Calculated properties

Formula	System	Method	Remark	Result
clean C54-TiSi2(001)	reaction Hf(NMe2)4 → Hf(NMe2)3* + NMe2* (Hf(NMe2)4 = tetrakis(dimethylamido)hafnium) at a full inhibitor layer of pyridine (bound by pyridine → C5H4N* + H*; 3.8 per nm²), less one molecule per cell,, 1.57 nm² supercell	r²SCAN+rVV10	not checked against measurements; an unconfirmed saddle; the inhibitors move aside, over an unknown barrier; the slab has a lower form	apparent activation energy relative to the separated reactants 1.95 eV; activation barrier from the adsorbed state 2.90 eV; change in transition-state energy due to the inhibitor (inhibited − uninhibited, most favorable site on each) 4.77 eV
Ga3≡N• dangling bond near the SiO2/polar GaN interfaces	0.9 Å into the GaN from interface 2, the N face, (000-1), of GaN against SiO2, total charge 0, reaction: N• + H2 → N-H + H	HISS	one path at one site in one model; a higher saddle may be missing; not checked against measurements	apparent activation energy relative to the separated neutral dangling bond and gas-phase H2 1.05 eV